* bare Mo(110), C atom (bonded to 3 H and N; one of 4 alike) of intact adsorbed W(NtBu)2(NMe2)2, coverage 0.65 per nm²: PBEsol ΔSCF on r2SCAN+rVV10 geometries (remark: not checked against measurements; partly dissociated, with a bond stretched by over 18%; at best metastable, as a reacted form is lower) core-level C 1s binding-energy shift (relative to C bonded to 3 H and N in gaseous W(NtBu)2(NMe2)2, after adding the adsorbate-free surface's work function) -0.89 eV
* hydroxylated α-cristobalite SiO2(101) (single silanols, 4.9 OH/nm²), C atom (in C7H9MgO3; bonded to O and 3 C) of the adsorbed product of the step O-Mg(EtCp)* + O3 → O-Mg(EtCpO3)* (earlier: Mg(EtCp)2 binds at O-H and loses EtCp as EtCpH), coverage 0.61 per nm²: r2SCAN ΔSCF on r2SCAN+rVV10 geometries (remark: not checked against measurements; the product may have lower forms) core-level C 1s binding-energy shift (relative to C bonded to 3 C and Mg in gaseous Mg(EtCp)2) 1.44 eV, initial-state part of the C 1s shift (relative to C bonded to 3 C and Mg in gaseous Mg(EtCp)2) 1.69 eV, final-state (screening) part of the C 1s shift (relative to C bonded to 3 C and Mg in gaseous Mg(EtCp)2) -0.25 eV
* clean m-ZrO2(-111), C atom (bonded to N and 2 C; one of 2 alike) of intact adsorbed benzotriazole, coverage 0.75 per nm²: r2SCAN ΔSCF on r2SCAN+rVV10 geometries (remark: not checked against measurements) core-level C 1s binding-energy shift (relative to C bonded to N and 2 C in gaseous benzotriazole, a mean over 2 such atoms) 0.28 eV, initial-state part of the C 1s shift (relative to C bonded to N and 2 C in gaseous benzotriazole, a mean over 2 such atoms) 1.50 eV, final-state (screening) part of the C 1s shift (relative to C bonded to N and 2 C in gaseous benzotriazole, a mean over 2 such atoms) -1.22 eV
* fluorinated m-HfO2(001) with 7.6 bridging F/nm², C atom (bonded to 3 H and C) of intact adsorbed acetic acid, coverage 0.95 per nm²: PBEsol ΔSCF on r2SCAN+rVV10 geometries (remark: not checked against measurements; one of several forms of this termination; the surface is metastable, as it has a lower form) C 1s BE shift (reference: C attached to C and 3 H in AcOH vapor) -0.10 eV
* bare GaN(10-10), C atom (in C4H10AlO; bonded to 3 H and Al) of reacted AlMe2(OiPr) (split into C4H10AlO (on Ga and N) and CH3 (on Ga)), coverage 1.01 per nm²: r2SCAN ΔSCF on r2SCAN+rVV10 geometries (remark: not checked against measurements; other products may be lower) chemical shift of the carbon 1s binding energy relative to carbon bound to 3 H and Al in dimethylaluminium isopropoxide vapour -0.81 eV, initial-state part of the C 1s shift (relative to C bonded to 3 H and Al in gaseous AlMe2(OiPr)) 0.50 eV, final-state effect on the C 1s BE shift relative to C bonded to 3 H and Al in gaseous AlMe2(OiPr) -1.31 eV
* bare Ta(110), C atom (in C3H7O; bonded to H, O and 2 C) of reacted iPrOH (split into C3H7O (on Ta) and H (on Ta)), coverage 0.81 per nm²: r2SCAN ΔSCF on r2SCAN+rVV10 geometries (remark: not checked against measurements; other products may be lower) core-level C 1s binding-energy shift (relative to C bonded to H, O and 2 C in gaseous iPrOH, after adding the adsorbate-free surface's work function) -0.94 eV, initial-state part of the C 1s shift (relative to C bonded to H, O and 2 C in gaseous iPrOH, after adding the adsorbate-free surface's work function) 1.73 eV, final-state (screening) part of the C 1s shift (relative to C bonded to H, O and 2 C in gaseous iPrOH, after adding the adsorbate-free surface's work function) -2.67 eV
* (2×1)-reconstructed Si(100) surface with each dimer atom capped by one F, C atom (in C2H6N; bonded to 3 H and N; one of 2 alike) of reacted HfCp(NMe2)3 (split into C9H17FHfN2 (with F from the slab, with no bond to the surface) and C2H6N (on Si)), coverage 0.85 per nm²: PBEsol ΔSCF on r2SCAN+rVV10 geometries (remark: not checked against measurements; other products may be lower) C 1s core-level shift relative to C bonded to 3 H and one N in gas-phase CpHf(NMe2)3 0.33 eV
* bare Rh(111), C atom (bonded to H and 2 C, and to Rh of the surface; one of 3 alike) of intact adsorbed Pt(MeCp)Me3, coverage 1.01 per nm²: PBEsol ΔSCF on r2SCAN+rVV10 geometries (remark: not checked against measurements; partly dissociated, with a bond stretched by over 18%) core-level C 1s binding-energy shift (relative to C bonded to H, 2 C and Pt in gaseous Pt(MeCp)Me3, a mean over 3 such atoms, after adding the adsorbate-free surface's work function) -1.11 eV
* clean Ge(100)-p(2×2) surface with asymmetric dimers, C atom (in C6H18N3Zr; bonded to 3 H and N; C-N 1.47 Å) of the adsorbed product of the step Zr(NMe2)4 → Zr(NMe2)3* + NMe2*, coverage 0.78 per nm²: PBEsol ΔSCF on r2SCAN+rVV10 geometries (remark: not checked against measurements; the product may have lower forms) ΔEB C 1s relative to Zr(NMe2)4 in the gas phase, C with 3 H and N neighbours, averaged over 8 atoms -0.11 eV
* hydroxylated α-Al2O3(1-102), with 4.1 terminal OH and 4.1 bridging OH per nm², C atom (bonded to 3 H and O) of intact adsorbed MeOH, coverage 0.82 per nm²: HSE06 ΔSCF on r2SCAN+rVV10 geometries (remark: not checked against measurements) C 1s BE shift referenced to C with 3 H and one O as bonded neighbours in methanol vapour -0.54 eV
* SiO2-covered 4H-SiC(11-20), C atom (bonded to 1 C at 1.57 Å and 3 Si at 1.91 to 1.96 Å; 1.7 Å from the defect's centre; 5.2 Å into the 4H-SiC from the interface) at a Si vacancy (charge +1; spin moment 1 μB; 5.3 Å into the 4H-SiC from the interface) in a stack: r2SCAN ΔSCF on HSE06 geometries (remark: atoms' shifts narrowly missed their lab check; one small model of the interface; the mean of any spin-split line; atoms move off their sites) C 1s core-level shift relative to the mean binding energy inside defect-free 4H-SiC 1.08 eV
* bare β-Si3N4(0001), C atom (in C12H9Co2O6; bonded to 3 H and C; one of 3 alike) of reacted dicobalt hexacarbonyl tert-butylacetylene (split into C12H9Co2O6 (on N and Si) and H (on N)), coverage 0.67 per nm²: HSE06 ΔSCF on r2SCAN+rVV10 geometries (remark: not checked against measurements; the surface is metastable, as it has a lower form; other products may be lower) core-level C 1s binding-energy shift (relative to C bonded to 3 H and C in gaseous CCTBA) -0.57 eV
* adsorbate-free W(110), C atom (bonded to 3 H and N; one of 9 alike) of intact adsorbed Ta(NMe2)5, coverage 0.88 per nm²: r2SCAN ΔSCF on r2SCAN+rVV10 geometries (remark: not checked against measurements; partly dissociated, with a bond stretched by over 18%; at best metastable, as a reacted form is lower) C 1s XPS chemical shift vs. C bonded to 3 H and N in gas-phase Ta[N(CH3)2]5 (adsorbate-free surface work function added) -0.53 eV, initial-state part of the C 1s shift (relative to C bonded to 3 H and N in gaseous Ta(NMe2)5, after adding the adsorbate-free surface's work function) 1.88 eV, final-state (screening) part of the C 1s shift (relative to C bonded to 3 H and N in gaseous Ta(NMe2)5, after adding the adsorbate-free surface's work function) -2.41 eV
* amorphous InGaZnO4 with 6.9 OH groups/nm², C atom (in C8H19N2OW; bonded to N and 3 C; one of 2 alike) of the adsorbed product of the step O-W(NtBu)2(NMe2)* + H2O → O-W(NtBu)2(OH)* + HNMe2 (earlier: W(NtBu)2(NMe2)2 binds at O-H and loses NMe2 as HNMe2), coverage 0.86 per nm²: PBEsol ΔSCF on r2SCAN+rVV10 geometries (remark: not checked against measurements; one small patch, and a learned potential made the glass; the surface is metastable, as it has a lower form; the product may have lower forms) core-level C 1s binding-energy shift (relative to C bonded to N and 3 C in gaseous W(NtBu)2(NMe2)2) -0.33 eV
* bare, unpassivated (110) GaAs, C atom (bonded to 3 H and C; one of 2 alike) of intact adsorbed iPrOH, coverage 0.74 per nm²: PBEsol ΔSCF on r2SCAN+rVV10 geometries (remark: not checked against measurements) C 1s BE shift relative to C bonded to 3 H and C in isolated gas-phase IPA, 2-atom average -0.50 eV
* hydroxyl-terminated hexagonal La2O3(0001) with a surface OH density of 10.0 nm⁻², C atom (in C2H3O2; bonded to 2 O and C) of the adsorbed product of the step OH* + AcOH → OAc* + H2O, coverage 0.83 per nm²: HSE06 ΔSCF on r2SCAN+rVV10 geometries (remark: not checked against measurements; one of several forms of this termination; the surface is metastable, as it has a lower form; the product may have lower forms; a little less sure, as it converged slowly) C 1s BE shift (reference: C attached to C and 2 O in AcOH vapor) -2.61 eV
* 4H-SiC, defect pair of a vanadium dopant on a silicon site and a scandium dopant on a silicon site, 4H polytype, charge 0, on the Si site with 4 C at 1.88 to 1.89 Å and the Si site with 4 C at 1.89 to 1.90 Å, atom: C with 1 V at 1.83 Å, 2 Si at 1.87 Å and 1 Sc at 2.15 Å, 1.8 Å from the defect: PBEsol ΔSCF on r2SCAN geometries (remark: such values missed their lab check) ΔEB(C 1s) relative to the same site in the perfect lattice -0.40 eV, C 1s core-level binding energy shift relative to the average over C sites in the perfect crystal -0.43 eV
* adsorbate-free Co(0001), C atom (bonded to 3 C and Pt) of intact adsorbed Pt(MeCp)Me3, coverage 1.19 per nm²: RPBE ΔSCF on r2SCAN+rVV10 geometries (remark: not checked against measurements; at best metastable, as a reacted form is lower) core-level C 1s binding-energy shift (relative to C bonded to 3 C and Pt in gaseous Pt(MeCp)Me3, after adding the adsorbate-free surface's work function) -0.58 eV
* (111) surface of platinum with 25% of its fcc hollows occupied by oxygen in a 2×2 superstructure, C atom (in C2H3O; bonded to O and C, and to O of the surface) of reacted acetic acid (split into C2H3O (on O and Pt) and OH (on Pt)), coverage 0.94 per nm²: r2SCAN ΔSCF on r2SCAN+rVV10 geometries (remark: not checked against measurements; other products may be lower) work-function-corrected C 1s BE shift (adsorbate-free surface Φ added) relative to C bonded to 2 O and C in gas-phase AcOH -2.39 eV, ΔBE_initial(C 1s) vs C bonded to 2 O and C in gas-phase AcOH (adsorbate-free surface WF added) 1.03 eV, screening contribution to the C 1s binding energy shift with respect to C bound to 2 O and C in gaseous AcOH (adsorbate-free surface work function added) -3.42 eV
* C-type (bixbyite) In2O3(111) without adsorbates, C atom (bonded to 3 H and C; 2.3 Å above the adsorbate-free surface's top heavy atom; one of 3 alike) of intact adsorbed Hf(NEtMe)4, coverage 0.56 per nm²: PBEsol ΔSCF on r2SCAN+rVV10 geometries (remark: not checked against measurements) C 1s XPS chemical shift with respect to C bonded to 3 H and one C in gaseous tetrakis(ethylmethylamido)hafnium -0.23 eV
* clean C54-TiSi2(001) slab, C atom (bonded to 3 H and N, and to Ti of the surface; one of 2 alike) of intact adsorbed Ta(NMe2)5, coverage 0.64 per nm²: RPBE ΔSCF on r2SCAN+rVV10 geometries (remark: not checked against measurements; the thin slab distorts; the surface is metastable, as it has a lower form; at best metastable, as a reacted form is lower) C 1s XPS chemical shift vs. C bonded to 3 H and N in gas-phase Ta[N(CH3)2]5 (adsorbate-free surface work function added) -1.11 eV
* Ru(0001), with a quarter layer of O in hcp hollows (2×2), C atom (bonded to N and 3 C; one of 2 alike) of intact adsorbed SiH2(NHtBu)2, coverage 0.57 per nm²: PBEsol ΔSCF on r2SCAN+rVV10 geometries (remark: not checked against measurements; at best metastable, as a reacted form is lower) core-level C 1s binding-energy shift (relative to C bonded to N and 3 C in gaseous SiH2(NHtBu)2, after adding the adsorbate-free surface's work function) -0.42 eV
* adsorbate-free Pd(111), C atom (bonded to H and 2 C, and to Pd of the surface) of intact adsorbed hexafluoroacetylacetone (enol), coverage 0.95 per nm²: PBEsol ΔSCF on r2SCAN+rVV10 geometries (remark: not checked against measurements) core-level C 1s binding-energy shift (relative to C bonded to H and 2 C in gaseous Hhfac, after adding the adsorbate-free surface's work function) -2.03 eV
* adsorbate-free Cu(111), C atom (bonded to O and Co, and to Cu of the surface; one of 2 alike) of intact adsorbed Co(CO)3(NO), coverage 1.14 per nm²: PBEsol ΔSCF on r2SCAN+rVV10 geometries (remark: not checked against measurements) C 1s BE shift (adsorbate-free surface WF added, ref. C bound to O and Co in Co(CO)3(NO) gas) -2.77 eV
* hydroxylated rutile-phase SnO2(110) with 4.7 on-top OH and 4.7 bridging OH per square nanometre, C atom (in CHO2; bonded to H and 2 O) of the adsorbed product of the step OH* + HCOOH → O2CH* + H2O, coverage 0.78 per nm²: PBEsol ΔSCF on r2SCAN+rVV10 geometries (remark: not checked against measurements; the product may have lower forms; less sure, as electrons probably drifted into a level that the hole pulls down) C 1s XPS peak shift on the binding-energy scale (zero at C bonded to H and 2 O in gas-phase HCOOH) -1.90 eV
* bare AlN(10-10), C atom (in C2H6N; bonded to 3 H and N; C-N 1.46 Å) of reacted W(NtBu)2(NMe2)2 (split into C10H24N3W (on Al and N) and C2H6N (on Al)), coverage 0.59 per nm²: r2SCAN ΔSCF on r2SCAN+rVV10 geometries (remark: not checked against measurements; other products may be lower) ΔBE(C 1s) relative to C coordinated to 3 H and one N in gaseous W(NtBu)2(NMe2)2 -1.05 eV, initial-state part of the C 1s shift (relative to C bonded to 3 H and N in gaseous W(NtBu)2(NMe2)2) -0.04 eV, final-state (screening) part of the C 1s shift (relative to C bonded to 3 H and N in gaseous W(NtBu)2(NMe2)2) -1.01 eV